DFT results

| Crystal | Symmetry | Theory | Result | experiment |
|---|---|---|---|---|
| Rb2Mg2W3O12 | P213 | r2SCAN | ρ 5.04 g/cm3; E$_{hull}$ (compound itself excluded from the hull) 12 meV per atom; cohesive energy 5.85 eV/atom | - |
| Sc$_{2}$Ge$_{2}$O$_{7}$ | #122 | r2SCAN | ρ 5.20 g/cm3; E$_{hull}$ (compound itself excluded from the hull) -8 meV per atom; cohesive energy 6.02 eV/atom | - |
| LiScSiAs | #129 | r2SCAN | ρ 3.78 g/cm3; E$_{hull}$ (compound itself excluded from the hull) 162 meV per atom; cohesive energy 4.07 eV/atom; density of states at the Fermi energy 0.30 per eV per atom | - |
| KCaBi | #62 | r2SCAN | ρ 4.20 g/cm3; E$_{hull}$ (compound itself excluded from the hull) -64 meV per atom; cohesive energy 2.62 eV/atom | - |
| anatase HfO$_{2}$ | - | r2SCAN | ρ 8.32 g/cm3; E$_{hull}$ (compound itself excluded from the hull) 33 meV per atom; cohesive energy 7.78 eV/atom | HfO2 (phase not stated): cohesive energy 7.815 eV per atom (heats of formation); HfO2 (tetragonal, P42/nmc): density 10.1 g/cm³ |
| NaSc3Bi2Te2 | R-3m, rhombohedral | r2SCAN+rVV10 | ρ 6.23 g/cm3; E$_{hull}$ (compound itself excluded from the hull) 7 meV per atom; cohesive energy 4.11 eV/atom; density of states at the Fermi energy 0.14 per eV per atom | - |
| La2CoN3 | Immm | r2SCAN+rVV10 | ρ 7.16 g/cm3; cohesive energy 5.77 eV/atom; density of states at the Fermi energy 0.235 per eV per atom | - |
| Na5Sb2H | R3m | r2SCAN | ρ 2.82 g/cm3; cohesive energy 2.04 eV/atom | - |
| Zr$_{3}$Se$_{4}$ | #176 | r2SCAN | ρ 5.48 g/cm3; E$_{hull}$ (compound itself excluded from the hull) 20 meV per atom; cohesive energy 5.44 eV/atom; density of states at the Fermi energy 0.23 per eV per atom | - |
| HfTiH3 | Cmme | PBEsol | ρ 8.45 g/cm3; density of states at the Fermi energy 0.59 per eV per atom | - |
| Zr$_{2}$Be$_{2}$GeSi | #187 | r2SCAN+rVV10 | ρ 5.65 g/cm3; E$_{hull}$ (compound itself excluded from the hull) -2 meV per atom; cohesive energy 5.54 eV/atom; density of states at the Fermi energy 0.10 per eV per atom | - |
| Ba$_{2}$OI$_{2}$ | #72 | r2SCAN+rVV10 | ρ 5.10 g/cm3; E$_{hull}$ (compound itself excluded from the hull) -40 meV per atom; cohesive energy 4.55 eV/atom | - |
| SrMg$_{2}$Pt | #63 | r2SCAN | ρ 5.52 g/cm3; E$_{hull}$ (compound itself excluded from the hull) -20 meV per atom; cohesive energy 3.37 eV/atom; density of states at the Fermi energy 0.54 per eV per atom | - |
| TiNb10Cu | P3m1 | r2SCAN | ρ 8.28 g/cm3; E$_{hull}$ (compound itself excluded from the hull) 68 meV per atom; cohesive energy 6.01 eV/atom; density of states at the Fermi energy 1.23 per eV per atom | - |
| K$_{2}$SnH$_{2}$S$_{3}$ | #1 | r2SCAN+rVV10 | ρ 2.59 g/cm3; cohesive energy 3.18 eV/atom | - |
| half-Heusler ZrPtSn | - | r2SCAN | ρ 10.37 g/cm3; E$_{hull}$ (compound itself excluded from the hull) -267 meV per atom; cohesive energy 6.03 eV/atom | - |
| MgPd$_{4}$In$_{3}$ | #229 | PBEsol | ρ 9.85 g/cm3; density of states at the Fermi energy 0.36 per eV per atom | - |
| Na$_{2}$Li$_{2}$HfTe$_{4}$ | #12 | r2SCAN | ρ 4.94 g/cm3; E$_{hull}$ (compound itself excluded from the hull) 49 meV per atom; cohesive energy 3.39 eV/atom | - |
| TiBeGe | P63/mmc | r2SCAN | ρ 5.40 g/cm3; E$_{hull}$ (compound itself excluded from the hull) 26 meV per atom; cohesive energy 4.58 eV/atom; density of states at the Fermi energy 0.22 per eV per atom | - |
| HgGaF$_{4}$ | #10 | r2SCAN | ρ 5.91 g/cm3; E$_{hull}$ (compound itself excluded from the hull) 30 meV per atom; cohesive energy 3.49 eV/atom | - |
| MoPt | Pmma | r2SCAN | ρ 15.98 g/cm3; E$_{hull}$ (compound itself excluded from the hull) -58 meV per atom; cohesive energy 6.00 eV/atom; density of states at the Fermi energy 0.69 per eV per atom | MoPt (phase not stated): density 15.7 g/cm³ (approximate) |
| Hf$_{2}$Tc$_{3}$Ir | #194 | r2SCAN | ρ 14.04 g/cm3; E$_{hull}$ (compound itself excluded from the hull) 66 meV per atom; cohesive energy 7.00 eV/atom; density of states at the Fermi energy 0.95 per eV per atom | - |
| ScNi$_{4}$H$_{4}$ | #87 | r2SCAN | ρ 6.85 g/cm3; E$_{hull}$ (compound itself excluded from the hull) 53 meV per atom; cohesive energy 3.80 eV/atom; density of states at the Fermi energy 0.16 per eV per atom | - |
| BaPdH$_{3}$ | #221 | r2SCAN | ρ 6.54 g/cm3; cohesive energy 3.17 eV/atom; density of states at the Fermi energy 0.15 per eV per atom | - |